In2SeS (R3m) by LDA (remark: doubtful: the gap is so narrow that the bands may be inverted) -> hole effective mass (harmonic mean over directions) 0.106 m_0
LuBi₂O₄Cl (P4/mmm) by r²SCAN -> hole effective mass (harmonic mean over directions) 0.903 m_0, shear modulus (VRH average) 44.28 GPa, VRH Young's modulus 112.5 GPa, elastic stiffness c11 190.6 GPa, elastic stiffness c12 105.2 GPa
ordered In₀.₈₇₅Al₀.₁₂₅P₀.₈₇₅As₀.₁₂₅ (Pm), biaxially strained by +1.5% in the (001) plane by PBEsol -> hole effective mass (harmonic mean over directions) 0.129 m_0, total energy per atom referenced to zero strain 4.756 meV atom⁻¹, average of the two in-plane principal stresses (tension taken as positive) 2.011 GPa
RbLaAl₂As₂ (Pm) by PBE (remark: doubtful: the gap is so narrow that the bands may be inverted) -> hole effective mass (harmonic mean over directions) 0.268 m_0
ordered GaP₀.₂As₀.₈ (R3m) by r²SCAN -> hole effective mass (harmonic mean over directions) 0.147 m_0
K2CuSb (Cmcm), +2% biaxial strain in the (001) plane by PBEsol -> hole effective mass (harmonic mean over directions) 1.334 m_0
calcite-type scandium orthoborate (R3̄c), under +3.6% shear between [0001] and [11̄00] by SCAN (remark: doubtful) -> hole effective mass (harmonic mean over directions) 1.789 m_0
ordered ZnS₀.₅Se₀.₅ (P4̄m2), (001)-plane biaxial strain: +1.5%, cell clamped out of plane by PBE -> hole effective mass (harmonic mean over directions) 0.280 m_0, total energy per atom referenced to zero strain 3.654 meV atom⁻¹, average of the two in-plane principal stresses (tension taken as positive) 1.950 GPa
ZrSn2S6 (C2/m), -0.75% biaxial strain in the (001) plane by GLLB-SC -> hole effective mass (harmonic mean over directions) 1.315 m_0
zinc-blende AlAs (F-43m), -0.5% biaxial strain in the (001) plane by WC -> hole effective mass (harmonic mean over directions) 0.232 m_0, total energy per atom referenced to zero strain 0.393 meV atom⁻¹, average of the two in-plane principal stresses (tension taken as positive) -0.544 GPa
SnGe7Se8 (Cm) by rev-vdW-DF2 -> hole effective mass (harmonic mean over directions) 0.366 m_0
Cd₆S₅Se (P3m1) by PBEsol -> hole effective mass (harmonic mean over directions) 0.324 m_0, shear modulus (VRH average) 17.23 GPa, VRH Young's modulus 47.16 GPa, elastic stiffness c11 84.91 GPa, elastic stiffness c12 51.12 GPa
ordered PbHf₀.₅Ti₀.₅O₃ (P4/mmm) by r²SCAN+rVV10 -> hole effective mass (harmonic mean over directions) 0.453 m_0
ordered Ge₀.₂₅Si₀.₇₅O₂ (C2), biaxially strained by -0.5% in the (001) plane by GLLB-SC -> hole effective mass (harmonic mean over directions) 2.808 m_0
ordered Mg₀.₅Zn₀.₅F₂ (Cmmm) by RPBE (remark: doubtful) -> hole effective mass (harmonic mean over directions) 2.086 m_0
SnPtS2Se2 (P2/m) by rev-vdW-DF2 (remark: doubtful: the gap is so narrow that the bands may be inverted) -> hole effective mass (harmonic mean over directions) 0.261 m_0
Pb₂TiSnO₆ (P4/mmm) by rSCAN -> hole effective mass (harmonic mean over directions) 0.507 m_0
ordered ScIn₀.₅Ga₀.₅O₃ (Cm), +1.5% uniaxial deformation along [010] by r²SCAN (remark: doubtful) -> hole effective mass (harmonic mean over directions) 1.651 m_0
ZrS₂ (zirconium(IV) sulfide) (Pca2₁), +0.75% uniaxial deformation along [100] by r²SCAN -> hole effective mass (harmonic mean over directions) 0.411 m_0, total energy per atom referenced to zero strain 0.538 meV atom⁻¹, uniaxial stress σ (positive in tension) 1.129 GPa
ilmenite-type sodium bismuthate(V), under +5.4% shear between [112̄0] and [11̄00] by PBE+D3 (remark: doubtful) -> hole effective mass (harmonic mean over directions) 5.337 m_0
LaSnAlTiO₆ (F4̄3m) by AM05 (remark: doubtful) -> hole effective mass (harmonic mean over directions) 0.875 m_0
delafossite ScCuO2 (R-3m) by PBE (remark: doubtful) -> hole effective mass (harmonic mean over directions) 0.912 m_0
ordered W₀.₅Mo₀.₅Se₂, two-dimensional structure, both in-plane lattice constants changed by +1.6% by PBE -> hole effective mass (harmonic mean over directions) 0.512 m_0, total energy per atom referenced to zero strain 6.323 meV atom⁻¹, average in-plane stress (tensile positive) 2.073 N/m
Mo2Se3Te (P3m1), +1.6% biaxial strain in the (0001) plane by r²SCAN+rVV10 -> hole effective mass (harmonic mean over directions) 0.974 m_0
TlGaO₂ (P4mm) by r²SCAN (remark: doubtful) -> hole effective mass (harmonic mean over directions) 1.190 m_0
ordered Sn₀.₅Ge₀.₅S₂ (P3m1) by PBE (remark: doubtful) -> hole effective mass (harmonic mean over directions) 1.230 m_0
Na₂YAuCl₆ (Fm3̄m), under an applied pressure of 2 GPa by GLLB-SC -> hole effective mass (harmonic mean over directions) 0.793 m_0
ordered W₀.₅Mo₀.₅S₂ (P6̄m2), (0001)-plane biaxial strain: +2.4%, cell clamped out of plane by PBE+D3(BJ) -> hole effective mass (harmonic mean over directions) 0.619 m_0, total energy per atom referenced to zero strain 17.09 meV atom⁻¹, average of the two in-plane principal stresses (tension taken as positive) 6.481 GPa
YIn₂AlO₆ (R3), +1.6% uniaxial deformation along [0001] by PBEsol -> hole effective mass (harmonic mean over directions) 1.968 m_0, total energy per atom referenced to zero strain 1.592 meV atom⁻¹, uniaxial stress σ (positive in tension) 2.957 GPa
PbSnO2 (P4mm), +1% uniaxial strain along [110] by LDA (remark: doubtful) -> hole effective mass (harmonic mean over directions) 2.360 m_0
ordered Ga₀.₇₅Al₀.₂₅N (Pm), biaxially strained by -0.75% in the (001) plane by PBE+D3(BJ) -> hole effective mass (harmonic mean over directions) 0.526 m_0
BiSbSe₂Te (R3m) by revPBE+D3 -> hole effective mass (harmonic mean over directions) 0.163 m_0